formula  symmetry  case  functional  remark  log₁₀ cv for 50% P trapping at 100 °C (cv in vacancies per host atom)  log₁₀ cv for 50% P trapping at 400 °C (cv in vacancies per host atom)  log₁₀ cv for 50% P trapping at 800 °C (cv in vacancies per host atom)
cubic nickel (Ni)  Fm-3m  P at a vacancy trap site, FM spin configuration  RPBE  not checked against measurements  -45.6  -25.8  -16.7